Calculations on Fe2OF3 (space group P-1) with r²SCAN+U yield a net magnetic moment of 0.17 μB per atom.
Calculations on F6MnNi (space group Fm-3m) with r²SCAN+U yield a net magnetic moment of 0.62 μB per atom. Measurements on F6MnNi (phase not stated) find a saturation moment per atom of 0.569 μB (4.2 K).
Calculations on Ba5O2S3 (space group I4/mmm) with r²SCAN+rVV10 yield a net magnetic moment of 0.00 μB per atom.
With r2SCAN, we obtain for CaLa2Ni2 (space group R-3m) a net magnetic moment of 0.09 μB per atom.
With PBE, we obtain for ordered LiGa0.5Al0.5O2 (space group P2/m) a net magnetic moment of 0.00 μB per atom.
Calculations on Cl4CrRb2 (space group P2_1/c) with r²SCAN+U+rVV10 yield a net magnetic moment of 0.00 μB per atom.
Calculations on CsF5Tl4 (space group I-4) with HSE06 yield a net magnetic moment of 0.00 μB per atom.
Calculations on CuTi2TaS6 (space group P-31m) with r²SCAN+rVV10 yield a net magnetic moment of 0.00 μB per atom.
Calculations on Hf6Ni14Si9 (space group Fm-3m) with r2SCAN yield a net magnetic moment of 0.00 μB per atom.
Calculations on FGdS (space group P4/nmm) with PBE yield a net magnetic moment of 0.00 μB per atom.
With r2SCAN, we obtain for Dy2W3O12 (space group C2/c) (remark: 4f moments left out) a net magnetic moment of 0.00 μB per atom.
With r2SCAN, we obtain for MgPbYb (space group Pnma) a net magnetic moment of 0.00 μB per atom.
With r2SCAN, we obtain for Ca2Fe3NaO9 (space group P-3c1) (remark: the magnetic order is undecided) a net magnetic moment of 0.73 μB per atom.
Calculations on AlCuTi (space group Cmcm) with r2SCAN yield a net magnetic moment of 0.43 μB per atom.
With r²SCAN+rVV10, we obtain for Cl12Hg5K2 (space group F-43m) a net magnetic moment of 0.00 μB per atom.
Calculations on Cl4NRe (space group I4) with r²SCAN+rVV10 yield a net magnetic moment of 0.00 μB per atom.
With r2SCAN, we obtain for H5Li3Mn (space group Cm) a net magnetic moment of 0.00 μB per atom.
Calculations on spinel CdFe2O4 with r2SCAN yield a net magnetic moment of 0.00 μB per atom.
With r²SCAN+rVV10, we obtain for H2Na4O4 (space group I4/mmm) a net magnetic moment of 0.00 μB per atom.
Calculations on Mn2O6Te (space group P-31m) with PBE yield a net magnetic moment of 0.00 μB per atom.
With PBE, we obtain for Tl2GaF5 (space group P21/m) a net magnetic moment of 0.00 μB per atom.
Calculations on Cs3Cr2I9 (space group R3m) with PBE yield a net magnetic moment of 0.00 μB per atom.
With r²SCAN+U, we obtain for CrFe3O6 (space group C2/m) a net magnetic moment of 0.20 μB per atom.
Calculations on As4CdGa2Ge (space group I-42m) with r²SCAN+rVV10 yield a net magnetic moment of 0.00 μB per atom.
Calculations on GeH2MgO4 (space group Pm) with r²SCAN+rVV10 yield a net magnetic moment of 0.00 μB per atom.
With r²SCAN+rVV10, we obtain for AcCl2F (space group P6_3/mmc) a net magnetic moment of 0.00 μB per atom.
Calculations on ordered ZrI0.5Br0.5Cl (space group Pm) with r²SCAN+rVV10 yield a net magnetic moment of 0.00 μB per atom.
Calculations on F6KNb (space group Fm-3m) with r2SCAN yield a net magnetic moment of 0.00 μB per atom.
With r2SCAN, we obtain for CaFe2Si2 (space group I4/mmm) a net magnetic moment of 0.00 μB per atom.
With r²SCAN+rVV10, we obtain for Cl3CsMo (space group P-6m2) a net magnetic moment of 0.00 μB per atom.
Calculations on AcBr2FrSe (space group Pnma) with r²SCAN+rVV10 yield a net magnetic moment of 0.00 μB per atom.
With PBE, we obtain for I3Li5O (space group P4/m) a net magnetic moment of 0.00 μB per atom.